DFT results

Compound & System & Theory & Angle between the W–Cl and W–O bonds [deg] & Angle between the W–N and W–O bonds [deg] \\
\hline
gaseous WOCl4(py)⁻ & doublet, anion of: tetrachlorooxo(pyridine)tungsten & ωB97X-D3(BJ) & 100 & 180 \\